First-principles data

[r2SCAN] Mo4GaGe (P4/mmm, No. 123): phonon-limited basal-plane resistivity at 300 K = 56.23 uOhm cm, phonon contribution to the c-axis resistivity at 300 K = 49.89 uOhm cm, electron-phonon coupling constant λ = 1.223, electron mean free path at 300 K = 2.204 nm
[TASK] In2Al4P5As (P3m1, No. 156): harmonic mean of the directional hole effective masses = 0.389 m₀
[PBEsol] Sc5GaN6 (P2/m, No. 10): computed VBM–CBM gap = 0.20 eV
[HSE06] Cu3SbS4 (P-43m), +2.4% uniaxial strain along [111], other dimensions held: energy relative to the unstrained structure = 4.372 meV/atom, tension-positive uniaxial stress = 2.902 GPa
[r2SCAN] Cs4InF5 (I4, No. 79): lowest optical phonon frequency at Γ (imaginary shown as negative) = -74.88 cm⁻¹, mean electronic dielectric constant ε∞ = 2.643, directionally averaged long-wavelength refractive index = 1.626, birefringence (ne − no) = -0.011
[r2SCAN] Si2Ge3C (Imm2), +1% biaxial strain in the (001) plane: lattice parameter along the a axis = 3.718 angstrom, unit cell dimension b = 11.23 angstrom, unit-cell edge length c = 5.203 angstrom, crystal density = 4.374 g cm⁻³, mean nearest-neighbor separation = 2.149 angstrom, shortest Ge nearest-neighbour distance = 2.006 angstrom
[rVV10] Zr2SiAsTe2 (P-4m2, No. 115), ε_biax = +0.75% in the (001) plane: average volume per atom = 24.2 Å3/atom
[SevenNet-l3i5 (machine-learned potential)] Cs6OTe2 (Fm-3m, No. 225): G_VRH = 6.37 GPa, VRH-averaged elastic modulus E = 16.54 GPa, single-crystal elastic constant C11 = 21.88 GPa, single-crystal elastic constant C12 = 9.58 GPa, single-crystal elastic constant C44 = 6.51 GPa, νH = 0.299
[PET-OMAD-S+D3(BJ) (machine-learned potential)] ordered Cs0.5Rb0.5S (Pmc21, No. 26): E_form = -1.13 eV atom⁻¹
[PET-OMAD-S+D3(BJ) (machine-learned potential)] Al3P2Sb (P3m1), -2.4% uniaxial strain along [11-20]: energy relative to the unstrained structure = 3.358 meV/atom, tension-positive uniaxial stress = -1.962 GPa
[r2SCAN] LiBaInSb2 (I-4m2, No. 119): lattice parameter along the a axis = 4.522 angstrom, unit-cell edge length c = 14.82 angstrom, crystal density = 5.507 g cm⁻³, mean nearest-neighbor separation = 3.059 angstrom
[r²SCAN+D3(BJ)] Cs2AuBr (R-3m, No. 166) (remark: doubtful: it includes the strain energy of another functional's geometry): E_form = -1.21 eV atom⁻¹
[MACE-MPA-0 (machine-learned potential)] TaNb3AsBi3 (Pmm2, No. 25), under uniaxial strain of -2.4% in the [010] direction: energy relative to the unstrained structure = 2.083 meV/atom, tension-positive uniaxial stress = -1.226 GPa
[r2SCAN] 2H-elemental silicon, ε_biax = -1.5% in the (10-10) plane: unit-cell edge length c = 6.240 angstrom, crystal density = 2.373 g cm⁻³, mean nearest-neighbor separation = 2.331 angstrom, shortest Si nearest-neighbour distance = 2.331 angstrom, d_max from Si to its first coordination shell = 2.345 angstrom, lattice strain Δd/d0 of the (10-10) planes = 0.698 %; vs experimental value: unstrained Si (Si(IV), hexagonal hP4, P63/mmc): a = 3.8, c = 6.28 Å (293 K, metastable phase); unstrained Si (diamond, Fd-3m): density 2.329 g/cm³ (300 K)
[PBEsol] ordered Ga0.25Al0.75N (P3m1, No. 156), under uniaxial strain of +2.4% in the [0001] direction: energy relative to the unstrained structure = 6.331 meV/atom, tension-positive uniaxial stress = 8.103 GPa
[r2SCAN] CaCuAsN (P4/nmm, No. 129): ρ(300 K) = 15.8 uOhm cm